amorphous SiO2 on amorphous InGaZnO4, O atom (bonded to 2 Zn at 1.93 to 2.03 Å, 1 Ga at 1.95 Å and 1 In at 2.04 Å; 2.6 Å from the defect's centre; 3.4 Å into the amorphous InGaZnO4 from the interface) at an O vacancy with added Cl (charge +1; 3.3 Å into the amorphous InGaZnO4 from the interface) in a stack | PBEsol ΔSCF on HSE06 geometries (remark: atoms' shifts narrowly missed their lab check; one small model of the interface; includes a wider rearrangement of the stack) | O 1s core-level shift (CLS) referenced to the same atom in the defect-free cell: 0.55 eV | O 1s core-level shift in the initial-state approximation, with respect to the same atom in the absence of the defect: 0.61 eV | core-hole screening contribution to the O 1s shift with respect to the same atom in the absence of the defect: -0.06 eV
H diffusion along the Σ5 (001) twist grain boundary in bcc Mo | r2SCAN (remark: this method missed its lab check) | activation energy for diffusion along [310] (including any defect formation energy): 0.37 eV | activation energy for diffusion along [-130] (including any defect formation energy): 0.37 eV | activation energy in the easiest direction minus the bulk value: 0.20 eV | lowest grain-boundary diffusion activation energy relative to bulk, including the segregation energy: -0.71 eV
Dy2O3 (Ia-3, cubic), Au at an interstitial site | DD-RSH-CAM (remark: a lower state may be missing; the carriers may be the host's own; a further charge may be stable; this method missed its lab check) | q_min (lowest stable charge state): -1 e
ZrN (Fm-3m), Y on Zr's site, rich limits set by the pure elements or spontaneous vacancies, ignoring other compounds | optB86b-vdW on r2SCAN geometries (remark: not checked against measurements) | defect formation energy of dissolved Y, Zr-rich chemical potentials, bulk Y reference: -0.27 eV | defect formation energy of dissolved Y, N-rich chemical potentials, bulk Y reference: -3.09 eV
CdTe (F-43m), in shear on (001) along [100], other stresses relaxed | RPBE | shear force per unit deformed area at 1.4% shear strain: 0.25 GPa | shear force per unit deformed area at 3.5% shear strain: 0.62 GPa | shear force per unit deformed area at 7% shear strain: 1.22 GPa | shear force per unit deformed area at 10.5% shear strain: 1.84 GPa | shear force per unit deformed area at 14% shear strain: 2.43 GPa | shear force per unit deformed area at 17.5% shear strain: 3.01 GPa
luzonite Ga0.75Al0.25As (P-43m, cubic), substitutional Re on the Al site, an ordered alloy, with the pure elements as reservoirs | HSE06 (remark: a hybrid suits this metal reservoir poorly; not checked against measurements) | defect formation energy with EF halfway between the VBM and CBM: 3.47 eV | favoured charge state with the Fermi energy at the middle of the band gap: 0.00 e | defect formation energy at the valence band maximum (q = +1): 3.09 eV | defect formation energy at the valence band maximum (q = 0): 3.47 eV | defect formation energy at the valence band maximum (q = -1): 5.12 eV
antipolar orthorhombic Pbca Hf0.5Zr0.5O2 with 1.56% uncompensated O vacancies on the O sites, clamped to the polar phase's (111) plane at +2% biaxial strain, in its own lowest orientation, one quasi-random Hf16Zr16O63 cell | r2SCAN+rVV10 | volume per cation site: 34.08 Å³ | average biaxial film stress σf (compressive negative): 8.4 GPa
SiCl3F* → SiCl3* + F* on Si-terminated HfSi(210) (b < c < a) | RPBE//rev-vdW-DF2 (remark: the path may rise further; only an estimate, as no saddle converged; further bonds break past the saddle) | energy of the activated complex relative to the reactant in the gas phase: 0.24 eV
Σ19 (32-50) twin boundary in WC-type TaN | LAK + Landauer transport (remark: the same calculation in r2SCAN missed its lab check on pure metals' clean boundaries; a lower structure may exist; sensitive to the cell, as the crystal has few channels) | specific resistance: 2030 fΩ m² | mean probability of electron backscattering at the interface: 98.3 % | area-normalised Landauer conductance, G/A: 0.0004834 ×10¹⁵ S/m²
cubic rocksalt (B1) ZnO doped with gallium on 8.33% of the cation sites, charge-balanced by vacancies on 4.17% of the cation sites, stress-free, one quasi-random Zn42Ga4O48 cell | r2SCAN+rVV10 (remark: this method missed its lab check) | energy above the wurtzite phase: 101.9 meV per formula unit
bond-breaking step N2H4* → NH2NH* + H* on chlorine-precovered ruthenium (0001), 5.9 Cl nm⁻², 1.02 nm² cell | RPBE//rev-vdW-DF2 (remark: any barrier to entering the layer is left out) | energy of the activated complex relative to the reactant in the gas phase: 0.43 eV
amorphous In-Ga oxide (In:Ga = 1:2), O atom (bonded to 1 In and 2 Ga; 3.33 Å from the defect) at an O vacancy (charge 0; the missing O was bonded to 1 In and 3 Ga; nearest metals Ga at 1.6 Å, Ga at 1.7 Å, Ga at 2.3 Å, In at 2.7 Å and Ga at 3.2 Å) | r2SCAN (remark: not checked against measurements; a learned potential made the glass; with the core hole its sign may differ) | O 1s binding energy shift without final-state effects, relative to the O average in the defect-free film: -0.17 eV | defect-induced initial-state shift in the O 1s binding energy of the same atom: 0.03 eV